Relaxed structures from a DFT study of an adatom of Mo on free-standing monolayer MoSi2N4

They can include metastable forms and reference structures, such as a clean host or a free molecule. Learned potentials proposed many of the starting structures, and made any amorphous part.

A slab (Mo37N144Si72, charge -2, net moment 4 μB), relaxed in r2SCAN+rVV10:
253
Lattice="17.3378 0 0 -8.6689 15.015 0 0 0 23" pbc="T T F"
Mo 16.419 0.209 5.798
N 1.446 0.834 10.247
N 4.335 0.835 10.243
N 7.224 0.834 10.241
N 10.114 0.834 10.242
N 13.003 0.835 10.245
N 0 3.338 10.245
N 2.89 3.337 10.243
N 5.779 3.337 10.242
N 8.669 3.337 10.242
N 11.558 3.337 10.243
N 14.448 3.337 10.245
N -1.445 5.839 10.242
N 1.445 5.839 10.242
N 4.335 5.839 10.242
N 7.224 5.839 10.241
N 10.113 5.839 10.242
N 13.003 5.839 10.242
N -2.89 8.342 10.241
N 0 8.342 10.241
N 2.89 8.342 10.241
N 5.779 8.342 10.242
N 8.669 8.342 10.242
N 11.558 8.342 10.241
N -4.335 10.844 10.241
N -1.445 10.844 10.241
N 1.445 10.844 10.241
N 4.334 10.844 10.242
N 7.224 10.844 10.244
N 10.114 10.844 10.243
N -5.779 13.347 10.243
N -2.89 13.347 10.241
N 0 13.347 10.241
N 2.89 13.347 10.242
N 5.778 13.346 10.246
N 8.669 13.346 10.248
N 15.892 0.835 10.253
Si 0 1.668 10.755
Si 2.889 1.668 10.758
Si 5.779 1.668 10.757
Si 8.669 1.668 10.756
Si 11.559 1.668 10.757
Si 14.449 1.668 10.757
Si -1.445 4.17 10.757
Si 1.445 4.17 10.757
Si 4.334 4.171 10.757
Si 7.224 4.171 10.756
Si 10.114 4.171 10.757
Si 13.004 4.171 10.757
Si -2.89 6.673 10.756
Si 0 6.673 10.756
Si 2.889 6.673 10.756
Si 5.779 6.673 10.756
Si 8.669 6.673 10.756
Si 11.558 6.673 10.756
Si -4.335 9.176 10.756
Si -1.445 9.176 10.756
Si 1.445 9.176 10.756
Si 4.335 9.176 10.756
Si 7.224 9.176 10.757
Si 10.114 9.176 10.757
Si -5.78 11.679 10.757
Si -2.89 11.678 10.756
Si 0 11.678 10.756
Si 2.89 11.679 10.756
Si 5.78 11.679 10.757
Si 8.669 11.679 10.758
Si -7.225 14.181 10.756
Si -4.335 14.181 10.757
Si -1.445 14.181 10.756
Si 1.445 14.181 10.756
Si 4.335 14.181 10.757
Si 7.224 14.181 10.754
N 0.001 1.67 12.484
N 2.89 1.668 12.484
N 5.78 1.668 12.483
N 8.669 1.67 12.483
N 11.557 1.668 12.484
N 14.448 1.669 12.485
N -1.446 4.171 12.483
N 1.446 4.171 12.483
N 4.335 4.172 12.483
N 7.223 4.17 12.483
N 10.114 4.17 12.483
N 13.003 4.172 12.483
N -2.889 6.673 12.482
N 0 6.674 12.482
N 2.889 6.673 12.482
N 5.78 6.673 12.483
N 8.669 6.674 12.483
N 11.557 6.673 12.483
N -4.335 9.177 12.482
N -1.446 9.175 12.482
N 1.446 9.175 12.482
N 4.335 9.177 12.483
N 7.223 9.175 12.483
N 10.114 9.175 12.483
N -5.78 11.678 12.483
N -2.889 11.678 12.482
N 0 11.679 12.482
N 2.889 11.678 12.482
N 5.78 11.677 12.484
N 8.669 11.678 12.484
N -7.222 14.18 12.484
N -4.334 14.182 12.483
N -1.446 14.181 12.482
N 1.446 14.18 12.483
N 4.334 14.182 12.483
N 7.223 14.179 12.483
Mo 0 0 13.726
Mo 2.89 0 13.727
Mo 5.779 0 13.726
Mo 8.669 0 13.726
Mo 11.558 0 13.727
Mo 14.448 0 13.727
Mo -1.445 2.503 13.727
Mo 1.445 2.503 13.727
Mo 4.335 2.503 13.727
Mo 7.224 2.503 13.727
Mo 10.113 2.503 13.727
Mo 13.003 2.503 13.728
Mo -2.89 5.005 13.727
Mo 0 5.005 13.727
Mo 2.89 5.005 13.727
Mo 5.779 5.005 13.727
Mo 8.669 5.005 13.727
Mo 11.558 5.005 13.727
Mo -4.335 7.508 13.726
Mo -1.445 7.508 13.726
Mo 1.445 7.508 13.726
Mo 4.334 7.507 13.726
Mo 7.224 7.507 13.727
Mo 10.114 7.507 13.727
Mo -5.779 10.01 13.726
Mo -2.89 10.01 13.726
Mo 0 10.01 13.726
Mo 2.89 10.01 13.726
Mo 5.779 10.01 13.727
Mo 8.669 10.01 13.727
Mo -7.224 12.512 13.727
Mo -4.334 12.513 13.726
Mo -1.445 12.513 13.726
Mo 1.445 12.513 13.726
Mo 4.334 12.512 13.727
Mo 7.224 12.513 13.727
N 0 1.669 14.969
N 2.889 1.668 14.969
N 5.78 1.668 14.969
N 8.669 1.669 14.969
N 11.557 1.668 14.969
N 14.449 1.668 14.969
N -1.446 4.171 14.969
N 1.446 4.171 14.969
N 4.335 4.172 14.969
N 7.223 4.17 14.969
N 10.114 4.17 14.969
N 13.003 4.172 14.969
N -2.889 6.673 14.968
N 0 6.675 14.968
N 2.889 6.673 14.968
N 5.78 6.673 14.969
N 8.669 6.674 14.969
N 11.558 6.673 14.969
N -4.334 9.177 14.968
N -1.446 9.175 14.968
N 1.446 9.175 14.968
N 4.334 9.177 14.969
N 7.223 9.175 14.969
N 10.115 9.175 14.969
N -5.78 11.678 14.969
N -2.889 11.678 14.968
N 0 11.679 14.968
N 2.888 11.678 14.968
N 5.78 11.678 14.969
N 8.669 11.679 14.969
N -7.223 14.18 14.969
N -4.334 14.182 14.969
N -1.446 14.18 14.968
N 1.445 14.18 14.968
N 4.334 14.182 14.969
N 7.223 14.18 14.969
Si 0 1.668 16.702
Si 2.89 1.668 16.702
Si 5.779 1.668 16.702
Si 8.669 1.668 16.702
Si 11.558 1.668 16.702
Si 14.448 1.668 16.702
Si -1.445 4.171 16.702
Si 1.445 4.171 16.702
Si 4.334 4.171 16.702
Si 7.224 4.171 16.702
Si 10.114 4.171 16.702
Si 13.003 4.171 16.702
Si -2.89 6.673 16.702
Si 0 6.673 16.702
Si 2.889 6.673 16.702
Si 5.779 6.673 16.702
Si 8.669 6.673 16.702
Si 11.559 6.673 16.702
Si -4.334 9.176 16.701
Si -1.445 9.176 16.701
Si 1.445 9.176 16.701
Si 4.334 9.176 16.702
Si 7.224 9.176 16.702
Si 10.114 9.176 16.702
Si -5.779 11.678 16.702
Si -2.89 11.678 16.701
Si 0 11.678 16.701
Si 2.89 11.678 16.702
Si 5.779 11.678 16.702
Si 8.669 11.678 16.702
Si -7.224 14.181 16.702
Si -4.335 14.181 16.702
Si -1.445 14.181 16.702
Si 1.445 14.181 16.702
Si 4.334 14.181 16.702
Si 7.224 14.181 16.702
N 1.445 0.834 17.202
N 4.335 0.834 17.201
N 7.224 0.834 17.201
N 10.113 0.834 17.201
N 13.003 0.834 17.202
N 15.893 0.834 17.202
N 0 3.337 17.201
N 2.89 3.337 17.202
N 5.779 3.337 17.201
N 8.669 3.337 17.201
N 11.558 3.337 17.202
N 14.448 3.337 17.201
N -1.445 5.839 17.201
N 1.445 5.839 17.201
N 4.334 5.839 17.201
N 7.224 5.839 17.201
N 10.114 5.839 17.201
N 13.003 5.84 17.201
N -2.89 8.342 17.201
N 0 8.342 17.201
N 2.889 8.342 17.201
N 5.779 8.342 17.201
N 8.669 8.342 17.201
N 11.559 8.342 17.201
N -4.334 10.844 17.201
N -1.445 10.844 17.201
N 1.445 10.844 17.201
N 4.334 10.844 17.201
N 7.224 10.844 17.202
N 10.114 10.844 17.201
N -5.779 13.347 17.201
N -2.89 13.346 17.201
N 0 13.347 17.201
N 2.889 13.347 17.201
N 5.779 13.347 17.201
N 8.669 13.347 17.202

A slab (Mo37N144Si72, charge +1, net moment 5 μB), relaxed in HSE06:
253
Lattice="17.2989 0 0 -8.6494 14.9813 0 0 0 23" pbc="T T F"
N 1.443 0.832 6.901
N 4.327 0.833 6.902
N 7.209 0.833 6.907
N 10.092 0.833 6.908
N 12.975 0.833 6.907
N 15.857 0.833 6.902
N 0 3.33 6.902
N 2.885 3.33 6.902
N 5.768 3.33 6.906
N 8.651 3.33 6.908
N 11.533 3.33 6.908
N 14.416 3.33 6.906
N -1.441 5.826 6.907
N 1.443 5.827 6.904
N 4.326 5.827 6.907
N 7.209 5.826 6.908
N 10.092 5.826 6.909
N 12.975 5.826 6.908
N -2.883 8.323 6.908
N 0.001 8.323 6.906
N 2.884 8.323 6.906
N 5.768 8.323 6.908
N 8.651 8.323 6.908
N 11.533 8.323 6.908
N -4.324 10.819 6.907
N -1.44 10.82 6.906
N 1.443 10.82 6.906
N 4.326 10.82 6.906
N 7.209 10.819 6.907
N 10.092 10.819 6.906
N -5.765 13.316 6.902
N -2.881 13.316 6.904
N 0.001 13.317 6.906
N 2.884 13.317 6.906
N 5.766 13.316 6.904
N 8.65 13.316 6.902
Si 0 1.665 7.387
Si 2.885 1.665 7.387
Si 5.768 1.665 7.394
Si 8.651 1.665 7.397
Si 11.533 1.665 7.397
Si 14.416 1.665 7.394
Si -1.441 4.162 7.394
Si 1.443 4.163 7.39
Si 4.327 4.162 7.394
Si 7.21 4.162 7.397
Si 10.092 4.162 7.398
Si 12.974 4.162 7.397
Si -2.883 6.659 7.397
Si 0.001 6.659 7.395
Si 2.884 6.659 7.394
Si 5.768 6.659 7.397
Si 8.651 6.658 7.398
Si 11.533 6.658 7.398
Si -4.324 9.155 7.397
Si -1.441 9.155 7.396
Si 1.443 9.156 7.395
Si 4.326 9.155 7.396
Si 7.209 9.155 7.397
Si 10.092 9.155 7.397
Si -5.765 11.651 7.394
Si -2.882 11.652 7.394
Si 0.001 11.652 7.395
Si 2.884 11.652 7.395
Si 5.767 11.652 7.395
Si 8.65 11.651 7.394
Si -7.207 14.148 7.387
Si -4.323 14.148 7.389
Si -1.44 14.149 7.394
Si 1.443 14.149 7.396
Si 4.325 14.149 7.395
Si 7.208 14.148 7.39
N -0.001 1.666 9.127
N 2.886 1.666 9.127
N 5.767 1.666 9.133
N 8.65 1.666 9.135
N 11.534 1.666 9.135
N 14.417 1.666 9.133
N -1.442 4.161 9.133
N 1.443 4.163 9.129
N 4.327 4.161 9.133
N 7.209 4.162 9.136
N 10.092 4.162 9.136
N 12.975 4.162 9.136
N -2.883 6.658 9.135
N 0 6.658 9.133
N 2.885 6.658 9.133
N 5.768 6.658 9.135
N 8.651 6.658 9.136
N 11.533 6.658 9.136
N -4.325 9.155 9.135
N -1.441 9.155 9.134
N 1.443 9.155 9.133
N 4.326 9.155 9.134
N 7.21 9.155 9.135
N 10.092 9.155 9.136
N -5.767 11.652 9.133
N -2.883 11.652 9.133
N 0.001 11.652 9.133
N 2.884 11.652 9.133
N 5.768 11.652 9.133
N 8.652 11.652 9.133
N -7.207 14.147 9.127
N -4.323 14.149 9.129
N -1.441 14.15 9.133
N 1.443 14.15 9.134
N 4.326 14.15 9.133
N 7.208 14.149 9.129
Mo 0 -0.001 10.353
Mo 2.886 -0.001 10.353
Mo 5.768 0 10.362
Mo 8.651 0 10.364
Mo 11.533 0 10.365
Mo 14.416 0 10.362
Mo -1.441 2.497 10.363
Mo 1.443 2.499 10.353
Mo 4.326 2.497 10.363
Mo 7.209 2.497 10.366
Mo 10.092 2.497 10.366
Mo 12.975 2.497 10.366
Mo -2.882 4.994 10.366
Mo 0.001 4.994 10.362
Mo 2.885 4.994 10.362
Mo 5.767 4.994 10.366
Mo 8.65 4.994 10.367
Mo 11.534 4.994 10.367
Mo -4.324 7.491 10.366
Mo -1.441 7.491 10.365
Mo 1.443 7.491 10.363
Mo 4.326 7.491 10.364
Mo 7.209 7.491 10.366
Mo 10.092 7.491 10.367
Mo -5.765 9.988 10.366
Mo -2.882 9.988 10.365
Mo 0.001 9.988 10.364
Mo 2.884 9.988 10.364
Mo 5.767 9.988 10.364
Mo 8.651 9.988 10.366
Mo -7.207 12.484 10.363
Mo -4.324 12.484 10.362
Mo -1.441 12.485 10.363
Mo 1.443 12.485 10.364
Mo 4.326 12.485 10.363
Mo 7.209 12.484 10.362
N 0.015 1.657 11.59
N 2.871 1.657 11.589
N 5.764 1.663 11.597
N 8.65 1.664 11.597
N 11.534 1.664 11.597
N 14.42 1.663 11.597
N -1.437 4.16 11.597
N 1.443 4.158 11.59
N 4.323 4.16 11.597
N 7.208 4.161 11.598
N 10.092 4.161 11.598
N 12.976 4.161 11.598
N -2.881 6.658 11.597
N 0.001 6.657 11.595
N 2.884 6.657 11.595
N 5.767 6.658 11.597
N 8.65 6.659 11.598
N 11.534 6.659 11.598
N -4.324 9.156 11.597
N -1.441 9.155 11.595
N 1.443 9.155 11.595
N 4.326 9.155 11.595
N 7.209 9.156 11.597
N 10.092 9.157 11.598
N -5.765 11.656 11.597
N -2.883 11.653 11.595
N 0.001 11.652 11.595
N 2.884 11.652 11.595
N 5.768 11.653 11.595
N 8.651 11.656 11.597
N -1.442 14.15 11.595
N 1.443 14.149 11.595
N 4.327 14.15 11.595
N -7.207 14.165 11.589
N -4.327 14.151 11.59
N 7.212 14.151 11.591
Si -0.031 1.683 13.296
Si 2.916 1.683 13.296
Si 5.778 1.668 13.328
Si 8.653 1.665 13.331
Si 11.531 1.665 13.331
Si 14.406 1.668 13.328
Si -1.448 4.169 13.328
Si 1.442 4.17 13.317
Si 4.333 4.169 13.328
Si 7.212 4.164 13.332
Si 10.092 4.162 13.333
Si 12.972 4.164 13.332
Si -2.884 6.66 13.331
Si 0 6.662 13.328
Si 2.885 6.662 13.328
Si 5.769 6.66 13.331
Si 8.651 6.658 13.333
Si 11.533 6.658 13.333
Si -4.323 9.153 13.331
Si -1.44 9.156 13.33
Si 1.443 9.156 13.329
Si 4.325 9.156 13.33
Si 7.208 9.153 13.331
Si 10.092 9.152 13.332
Si -5.763 11.642 13.328
Si -2.88 11.65 13.328
Si 5.765 11.65 13.328
Si 8.648 11.642 13.328
Si 0.002 11.652 13.329
Si 2.883 11.652 13.329
Si -7.207 14.113 13.296
Si -4.317 14.145 13.317
Si -1.437 14.148 13.328
Si 1.443 14.149 13.33
Si 4.322 14.148 13.328
Si 7.201 14.145 13.317
N 4.323 0.832 13.831
N 7.209 0.831 13.828
N 10.092 0.832 13.827
N 12.975 0.831 13.828
N 15.861 0.832 13.831
N 0.003 3.327 13.831
N 2.882 3.327 13.831
N 5.766 3.329 13.83
N 8.65 3.329 13.828
N 11.534 3.329 13.828
N 14.417 3.329 13.83
N -1.44 5.827 13.828
N 1.443 5.824 13.825
N 4.325 5.827 13.828
N 7.208 5.826 13.828
N 10.092 5.826 13.829
N 12.976 5.826 13.828
N -2.881 8.324 13.827
N 0.001 8.323 13.825
N 2.884 8.323 13.825
N 5.767 8.324 13.827
N 8.65 8.323 13.828
N 11.534 8.324 13.828
N -4.323 10.82 13.828
N -1.44 10.82 13.825
N 1.443 10.82 13.825
N 4.326 10.82 13.825
N 7.208 10.82 13.828
N 10.092 10.821 13.83
N -5.766 13.32 13.831
N -2.884 13.318 13.825
N 0.001 13.317 13.825
N 2.884 13.317 13.825
N 5.769 13.318 13.825
N 8.651 13.32 13.83
N 1.443 0.832 13.882
Mo 1.452 0.832 16.099

A slab (Mo37N144Si72, net moment 6 μB), relaxed in HSE06:
253
Lattice="17.2989 0 0 -8.6494 14.9813 0 0 0 23" pbc="T T F"
N 1.442 0.832 5.962
N 4.325 0.832 5.962
N 7.208 0.832 5.962
N 10.091 0.832 5.962
N 12.975 0.832 5.962
N 15.858 0.832 5.962
N 0 3.328 5.962
N 2.884 3.328 5.962
N 5.767 3.328 5.962
N 8.65 3.328 5.962
N 11.533 3.328 5.962
N 14.416 3.328 5.962
N -1.441 5.825 5.962
N 1.442 5.825 5.962
N 4.325 5.825 5.962
N 7.208 5.825 5.962
N 10.091 5.825 5.962
N 12.975 5.825 5.962
N -2.883 8.322 5.962
N 0 8.322 5.962
N 2.884 8.322 5.962
N 5.767 8.322 5.962
N 8.65 8.322 5.962
N 11.533 8.322 5.962
N -4.324 10.819 5.962
N -1.441 10.819 5.962
N 1.442 10.819 5.962
N 4.325 10.819 5.962
N 7.208 10.819 5.962
N 10.091 10.819 5.962
N -5.766 13.316 5.962
N -2.883 13.316 5.962
N 0 13.316 5.962
N 2.884 13.316 5.962
N 5.767 13.316 5.962
N 8.65 13.316 5.962
Si 0 1.664 6.459
Si 2.884 1.664 6.459
Si 5.767 1.664 6.459
Si 8.65 1.664 6.459
Si 11.533 1.664 6.459
Si 14.416 1.664 6.459
Si -1.441 4.161 6.459
Si 1.442 4.161 6.459
Si 4.325 4.161 6.459
Si 7.208 4.161 6.459
Si 10.091 4.161 6.459
Si 12.975 4.161 6.459
Si -2.883 6.658 6.459
Si 0 6.658 6.459
Si 2.884 6.658 6.459
Si 5.767 6.658 6.459
Si 8.65 6.658 6.459
Si 11.533 6.658 6.459
Si -4.324 9.154 6.459
Si -1.441 9.154 6.459
Si 1.442 9.154 6.459
Si 4.325 9.154 6.459
Si 7.208 9.154 6.459
Si 10.091 9.154 6.459
Si -5.766 11.651 6.459
Si -2.883 11.651 6.459
Si 0 11.651 6.459
Si 2.884 11.651 6.459
Si 5.767 11.651 6.459
Si 8.65 11.651 6.459
Si -7.207 14.148 6.459
Si -4.324 14.148 6.459
Si -1.441 14.148 6.459
Si 1.442 14.148 6.459
Si 4.325 14.148 6.459
Si 7.208 14.148 6.459
N 0 1.664 8.193
N 2.884 1.664 8.193
N 5.767 1.664 8.193
N 8.65 1.664 8.193
N 11.533 1.664 8.193
N 14.416 1.664 8.193
N -1.441 4.161 8.193
N 1.442 4.161 8.193
N 4.325 4.161 8.193
N 7.208 4.161 8.193
N 10.091 4.161 8.193
N 12.975 4.161 8.193
N -2.883 6.658 8.193
N 0 6.658 8.193
N 2.884 6.658 8.193
N 5.767 6.658 8.193
N 8.65 6.658 8.193
N 11.533 6.658 8.193
N -4.324 9.154 8.193
N -1.441 9.154 8.193
N 1.442 9.154 8.193
N 4.325 9.154 8.193
N 7.208 9.154 8.193
N 10.091 9.154 8.193
N -5.766 11.651 8.193
N -2.883 11.651 8.193
N 0 11.651 8.193
N 2.884 11.651 8.193
N 5.767 11.651 8.193
N 8.65 11.651 8.193
N -7.207 14.148 8.193
N -4.324 14.148 8.193
N -1.441 14.148 8.193
N 1.442 14.148 8.193
N 4.325 14.148 8.193
N 7.208 14.148 8.193
Mo 0 -0.001 9.424
Mo 2.884 -0.001 9.424
Mo 5.767 -0.001 9.424
Mo 8.65 -0.001 9.424
Mo 11.533 -0.001 9.424
Mo 14.416 -0.001 9.424
Mo -1.441 2.496 9.424
Mo 1.442 2.496 9.424
Mo 4.325 2.496 9.424
Mo 7.208 2.496 9.424
Mo 10.091 2.496 9.424
Mo 12.975 2.496 9.424
Mo -2.883 4.993 9.424
Mo 0 4.993 9.424
Mo 2.884 4.993 9.424
Mo 5.767 4.993 9.424
Mo 8.65 4.993 9.424
Mo 11.533 4.993 9.424
Mo -4.324 7.49 9.424
Mo -1.441 7.49 9.424
Mo 1.442 7.49 9.424
Mo 4.325 7.49 9.424
Mo 7.208 7.49 9.424
Mo 10.091 7.49 9.424
Mo -5.766 9.987 9.424
Mo -2.883 9.987 9.424
Mo 0 9.987 9.424
Mo 2.884 9.987 9.424
Mo 5.767 9.987 9.424
Mo 8.65 9.987 9.424
Mo -7.207 12.484 9.424
Mo -4.324 12.484 9.424
Mo -1.441 12.484 9.424
Mo 1.442 12.484 9.424
Mo 4.325 12.484 9.424
Mo 7.208 12.484 9.424
N 0 1.664 10.655
N 2.884 1.664 10.655
N 5.767 1.664 10.655
N 8.65 1.664 10.655
N 11.533 1.664 10.655
N 14.416 1.664 10.655
N -1.441 4.161 10.655
N 1.442 4.161 10.655
N 4.325 4.161 10.655
N 7.208 4.161 10.655
N 10.091 4.161 10.655
N 12.975 4.161 10.655
N -2.883 6.658 10.655
N 0 6.658 10.655
N 2.884 6.658 10.655
N 5.767 6.658 10.655
N 8.65 6.658 10.655
N 11.533 6.658 10.655
N -4.324 9.154 10.655
N -1.441 9.154 10.655
N 1.442 9.154 10.655
N 4.325 9.154 10.655
N 7.208 9.154 10.655
N 10.091 9.154 10.655
N -5.766 11.651 10.655
N -2.883 11.651 10.655
N 0 11.651 10.655
N 2.884 11.651 10.655
N 5.767 11.651 10.655
N 8.65 11.651 10.655
N -7.207 14.148 10.655
N -4.324 14.148 10.655
N -1.441 14.148 10.655
N 1.442 14.148 10.655
N 4.325 14.148 10.655
N 7.208 14.148 10.655
Si 0 1.664 12.389
Si 2.884 1.664 12.389
Si 5.767 1.664 12.389
Si 8.65 1.664 12.39
Si 11.533 1.664 12.389
Si 14.416 1.664 12.389
Si -1.441 4.161 12.389
Si 1.442 4.161 12.389
Si 4.325 4.161 12.389
Si 7.208 4.161 12.39
Si 10.091 4.161 12.39
Si 12.975 4.161 12.389
Si -2.883 6.658 12.389
Si 0 6.658 12.389
Si 2.884 6.658 12.389
Si 5.767 6.657 12.389
Si 8.65 6.657 12.389
Si 11.533 6.657 12.389
Si -4.324 9.154 12.389
Si -1.441 9.154 12.389
Si 1.442 9.154 12.389
Si 4.325 9.154 12.389
Si 7.208 9.154 12.389
Si 10.092 9.154 12.389
Si -5.766 11.651 12.389
Si -2.883 11.651 12.389
Si 0 11.651 12.389
Si 2.883 11.651 12.389
Si 5.767 11.651 12.389
Si 8.65 11.651 12.389
Si -7.207 14.149 12.389
Si -4.324 14.148 12.389
Si -1.441 14.148 12.389
Si 1.442 14.148 12.389
Si 4.325 14.148 12.389
Si 7.208 14.149 12.389
N 1.442 0.832 12.887
N 4.325 0.831 12.886
N 7.208 0.831 12.886
N 10.091 0.831 12.886
N 12.975 0.832 12.886
N 15.858 0.832 12.886
N 0 3.328 12.886
N 2.884 3.328 12.886
N 5.767 3.328 12.886
N 8.65 3.328 12.886
N 11.533 3.328 12.886
N 14.416 3.328 12.886
N -1.441 5.825 12.886
N 1.442 5.825 12.886
N 4.325 5.825 12.886
N 7.208 5.825 12.886
N 10.091 5.825 12.886
N 12.975 5.825 12.886
N -2.883 8.322 12.886
N 0 8.322 12.886
N 2.884 8.322 12.886
N 5.767 8.322 12.886
N 8.65 8.322 12.886
N 11.533 8.322 12.886
N -4.324 10.819 12.886
N -1.441 10.819 12.886
N 1.442 10.819 12.886
N 4.325 10.819 12.886
N 7.208 10.819 12.887
N 10.092 10.819 12.886
N -5.766 13.316 12.886
N -2.883 13.316 12.886
N 0 13.316 12.886
N 2.884 13.316 12.886
N 5.767 13.316 12.886
N 8.65 13.316 12.886
Mo 8.545 13.546 17.038
